Simulation summary

Compound & Symmetry & Theory & Remark & Conduction-band effective mass [m0] \\
\hline
La4Se3OAt4 & Cm & r2SCAN+D3(BJ) & - & 1.57 \\
AgLiZnTe2 & P3m1 & mBJ+SOC & - & 0.14 \\
AuAlS2 & I-42d & PBEsol+SOC & - & 0.15 \\
GaLiSeS & I2_12_12_1 & rev-vdW-DF2 & - & 0.28 \\
PdRb2SeS & C2/m & AM05 & doubtful & 0.66 \\
Na5F4Br & I4/m & r2SCAN+D3(BJ) & - & 0.49 \\
Be2SrAs2 & I4/mmm & PBEsol & - & 0.59 \\
CdLiCsSe2 & I-4m2 & TM & - & 0.21 \\
K2SeSO8 & P1 & BEEF-vdW & - & 2.73 \\
Al8PAs6Sb & R3m & r²SCAN & - & 0.33 \\
ZrCu2MgTe4 & I-42m & PBEsol & - & 0.44 \\
ordered NaBr0.75I0.25 & I-42m & r2SCAN+D3(BJ)-ATM & - & 0.40 \\
AlHgSI & P3m1 & vdW-DF3-opt2 & - & 0.23 \\
LuKO2 & P6_3/mmc & optPBE-vdW & - & 0.40 \\
PtSnHfSeS5 & P1 & rVV10 & - & 0.62 \\
AlGaBAs3 & P3m1 & TM & - & 0.13 \\
ZnHg2MgSe4 & P-42m & EV93 & - & 0.10 \\
In2TeS & Pmn21 & r²SCAN & doubtful: it relaxed to a cell whose proportions differ from the given one's by over 8% & 0.36 \\
GaAlZnSe2STe & P1 & PBEsol+U & - & 0.19 \\
SnPb2Mg2S5 & R3m & r²SCAN & - & 0.33 \\
AlGa4P4As & Imm2 & WC & doubtful & 0.33 \\
VZnO3 & Cmcm & LDA & - & 1.55 \\
silver antimony sulfide & Pnma & r2SCAN+D3(BJ) & - & 0.36 \\
AgKF6 & R-3m & r²SCAN & doubtful & 2.78 \\
CdBaS2O8 & R-3 & PBEsol & - & 0.59 \\
SrY2O4 & Cmcm & LDA & - & 0.71 \\
Al2CuS3Br & Cm & PBEsol & - & 0.26 \\
AlGaPbTe4 & P4/nbm & revTPSS & - & 0.08 \\
AgBaNaGeSe4 & I-4 & TM & doubtful & 0.23 \\
Sr2HfZr2O8 & C2/m & r²SCAN & - & 1.52 \\
PdSrH2 & R-3m & AM05 & - & 0.24 \\
Ba2SF2 & P-3m1 & vdW-DF-C09 & - & 0.69 \\